Simulation summary

We ran PET-MAD-S 1.6 (machine-learned potential) on PbSiC2 (space group P3m1) and found that its shear modulus (Hill average) is 89.91 GPa, its Young's modulus (Hill average) is 223.8 GPa, its elastic constant C11 is 277.3 GPa, its elastic constant C12 is 84.59 GPa, its elastic constant C13 is 66.43 GPa and its elastic constant C33 is 326.2 GPa.

When Cs<sub>4</sub>SnS<sub>4</sub> (space group P-43m, cubic) is calculated with DFT-PBE, the shear modulus (Hill average) is 4.97 GPa, the Young's modulus (Hill average) is 12.98 GPa, the elastic constant C11 is 19.55 GPa, the elastic constant C12 is 6.85 GPa and the elastic constant C44 is 4.22 GPa.

We ran PET-OMat-S (machine-learned potential) on HfMn5O6 (space group P-6) (remark: not the ground state) and found that its shear modulus (Hill average) is 33.06 GPa, its Young's modulus (Hill average) is 90.96 GPa, its elastic constant C11 is 165.1 GPa, its elastic constant C12 is 123.3 GPa, its elastic constant C13 is 59.40 GPa and its elastic constant C33 is 286.9 GPa.

When Al<sub>4</sub>HfTaC<sub>5</sub> (space group R3m, rhombohedral) is calculated with MACE-MPA-0 (machine-learned potential), the shear modulus (Hill average) is 117.3 GPa, the Young's modulus (Hill average) is 298.6 GPa, the elastic constant C11 is 419.5 GPa, the elastic constant C12 is 177.5 GPa, the elastic constant C13 is 114.0 GPa and the elastic constant C33 is 345.2 GPa.

When Co<sub>3</sub>Cu<sub>3</sub>Al<sub>2</sub> (space group Fmmm, orthorhombic) is calculated with MACE-MPA-0 (machine-learned potential), the shear modulus (Hill average) is 66.86 GPa and the Young's modulus (Hill average) is 174.9 GPa.

We ran PET-OMat-S (machine-learned potential) on NbBPb<sub>2</sub> (space group R3m, rhombohedral) (remark: doubtful: it relaxed to a cell whose proportions differ from the given one's by over 8%) and found that its shear modulus (Hill average) is 10.53 GPa, its Young's modulus (Hill average) is 27.18 GPa, its elastic constant C11 is 127.0 GPa, its elastic constant C12 is 57.01 GPa, its elastic constant C13 is 0.61 GPa and its elastic constant C33 is 2.02 GPa.

When chalcopyrite CuGaTe2 (space group I-42d) is calculated with DFT-PBEsol, the shear modulus (Hill average) is 26.83 GPa, the Young's modulus (Hill average) is 69.45 GPa, the elastic constant C11 is 79.58 GPa, the elastic constant C12 is 45.14 GPa and the elastic constant C13 is 44.61 GPa. Experimentally, it has a Young's modulus of 60.4 GPa (chalcopyrite, ultrasound).

We ran DFT-PBEsol on YLuF<sub>6</sub> (space group P2/m, monoclinic) and found that its shear modulus (Hill average) is 44.56 GPa, its Young's modulus (Hill average) is 114.5 GPa, its Poisson's ratio (Hill average) is 0.284, its longitudinal speed of sound in a polycrystal is 5.146 km/s, its transverse speed of sound in a polycrystal is 2.824 km/s and its elastic Debye temperature is 388.5 K.